Within r2SCAN+rVV10, Au(AsF6)2 (space group P-1) is found to have a sizes of spin moments (with spin-orbit coupling, Au) of 0.59 μB.
SrAu6Si (space group R-3m, No. 166) was studied in r2SCAN meta-GGA, where its electrons per atom (filled shells, Au 5d) equals 9.7, its band centre from the Fermi level (filled shells, Au 5d) equals -4.47 eV, its electrons per atom (filled shells, Si 3p) equals 3.1 and its band centre from the Fermi level (filled shells, Si 3p) equals -4.30 eV.
Within r2SCAN meta-GGA, Hf4TaN4 (space group I4/m, No. 87) is found to have a mean Bader charge (Hf) of 1.82 e, a mean Bader charge (Ta) of 0.64 e and a mean Bader charge (N) of -1.98 e.
Within r2SCAN meta-GGA, Y4NiAl (space group F-43m, No. 216) is found to have a bulk modulus of 61 GPa.
CaCrO(PO4) (space group C2/c, No. 15) was studied in r2SCAN+U, where its electrons per atom (filled shells, Cr 3d) equals 4.1, its band centre from the valence band top (filled shells, Cr 3d) equals -2.75 eV, its electrons per atom (filled shells, P 3p) equals 1.0, its band centre from the valence band top (filled shells, P 3p) equals -7.49 eV, its electrons per atom (filled shells, O 2p) equals 5.1 and its band centre from the valence band top (filled shells, O 2p) equals -4.70 eV.
CaNiCu (space group Cm, No. 8) was studied in r2SCAN meta-GGA, where its electrons per atom (filled shells, Ni 3d) equals 9.0, its band centre from the Fermi level (filled shells, Ni 3d) equals -1.58 eV, its electrons per atom (filled shells, Cu 3d) equals 9.8 and its band centre from the Fermi level (filled shells, Cu 3d) equals -3.13 eV.
Sc2RuAg (space group P4/mmm) was studied in r2SCAN meta-GGA, where its formation energy equals -0.52 eV per atom.
Within r2SCAN meta-GGA, Sr4Zn2AlSi5 (space group P-6m2, No. 187) is found to have a quadrupole coupling size (Al) of 1.91 MHz and a highest NQR line (Al) of 0.572 MHz.
CsKMoBr6 (space group P312, No. 149) was studied in r2SCAN+U+rVV10, where its mean Bader charge (Cs) equals 0.87 e, its mean Bader charge (K) equals 0.85 e, its mean Bader charge (Mo) equals 1.76 e and its mean Bader charge (Br) equals -0.58 e.
Within r2SCAN meta-GGA, CsAgGeF6 (space group P312, No. 149) is found to have a nearest neighbours (Ge–F) of 1.81 Å, a nearest neighbours (Ag–F) of 2.45 Å and a nearest neighbours (Cs–F) of 3.00 Å.
CaCuSi3 (space group I4mm, No. 107) was studied in r2SCAN meta-GGA, where its resistivity times mean free path along worst axis equals 55.2 ×10⁻¹⁶ Ω m².
NaTl2InCl6 (space group I4/m, No. 87) was studied in r2SCAN+rVV10 shifted to the HSE06 gap, where its refractive index at long wavelengths equals 1.89, its electronic permittivity equals 3.57, its refractive index at 589 nm equals 1.93, its birefringence at long wavelengths equals 0.027, its birefringence at 589 nm equals 0.029 and its Abbe number equals 29.
SrZnSbBr (space group R-3m) was studied in r2SCAN+rVV10, where its quadrupole coupling size (Zn) equals 3.05 MHz, its highest NQR line (Zn) equals 0.916 MHz, its field gradient Vzz (Sb) equals -6.72 ×10²¹ V/m², its field gradient's asymmetry (Sb) equals 0.00, its quadrupole coupling size (Sb) equals 88.2 MHz and its highest NQR line (Sb) equals 26.5 MHz.
Within HSE06 hybrid DFT, Li2MnV(PO4)2 (space group P21/m) is found to have a calculated least direct gap of 3.92 eV.
Rb2HgI2F2 (space group I4/mmm, No. 139) was studied in r2SCAN+rVV10, where its mean Bader charge (Rb) equals 0.85 e, its mean Bader charge (Hg) equals 0.85 e, its mean Bader charge (I) equals -0.48 e and its mean Bader charge (F) equals -0.80 e.
Mg4ZnTa3N8 (space group R-3m) was studied in r2SCAN meta-GGA, where its bulk modulus equals 214 GPa.
La5Si2B8 (space group P4/mbm, No. 127) was studied in r2SCAN meta-GGA, where its states at the Fermi level equals 0.36 per eV per atom.
Within r2SCAN+rVV10, C6H16MgO8 (space group P21/c) is found to have a mean Bader basin volume (Mg) of 4.6 Å³, a mean Bader basin volume (H) of 4.3 Å³, a mean Bader basin volume (C) of 7.3 Å³ and a mean Bader basin volume (O) of 16.8 Å³.
Ni3RhAl4 (space group P4/mmm, No. 123) was studied in r2SCAN meta-GGA, where its formation energy equals -0.79 eV per atom.
NaBa4Ga2B8O18Br3 (space group P42nm, No. 102) was studied in r2SCAN shifted to the HSE06 gap, where its refractive index at 589 nm (across c) equals 1.74 and its refractive index at 589 nm (along c) equals 1.75.
Rb4MnSbCl12 (space group P4/mmm) was studied in r2SCAN+U+rVV10, where its volume equals 27.4 Å³ per atom.
Within r2SCAN meta-GGA, BaIr2GeB (space group I4mm, No. 107) is found to have a quadrupole coupling size (Ge) of 27.8 MHz, a highest NQR line (Ge) of 4.63 MHz, a field gradient Vzz (B) of 1.93 ×10²¹ V/m², a field gradient's asymmetry (B) of 0.00, a quadrupole coupling size (B) of 1.90 MHz and a highest NQR line (B) of 0.948 MHz.
Within r2SCAN+rVV10, C7H7BrN2O (space group P-1, No. 2) is found to have an electron effective mass of 2.40 electron masses.
Sc4Pd2AuZn (space group R-3m, No. 166) was studied in r2SCAN meta-GGA (remark: metallic, and in good metals electrons carry most of the heat), where its bulk over shear modulus equals 2.90, its longitudinal sound speed equals 4.62 km/s, its transverse sound speed equals 2.25 km/s, its mean sound speed equals 2.53 km/s, its Debye temperature equals 285 K and its minimum lattice thermal conductivity equals 0.73 W/(m K).